First-principles data

crystal & symmetry & method & remark & ΔE$_{mix}$ vs. Imm2 In$_2$Al$_3$P$_5$ and Imm2 In$_2$Al$_3$As$_5$ [meV per atom] \\
\hline
In$_2$Al$_3$As$_3$P$_2$ & Imm2 & HSEsol & doubtful: it includes the strain energy of another functional's geometry & 3.437 \\
In$_2$Al$_3$As$_2$P$_3$ & Cm & PBE+D3 & doubtful: it includes the strain energy of another functional's geometry & 3.072 \\